First-principles data

formula, symmetry, functional, modulus of rigidity (Hill average) [GPa], aggregate Young's modulus Y (VRH) [GPa], C11 [GPa], C12 [GPa], C13 [GPa], C33 [GPa]
tetragonal YInN2, I41/amd, SevenNet-l3i5 (machine-learned potential), 79.68, 201.8, 222.3, 81.66, 100.9, 302.2
tetragonal YHfN2, P4/mmm, PET-OMat-S (machine-learned potential), 143.4, 348.2, 373.2, 139.2, 91.26, 437.4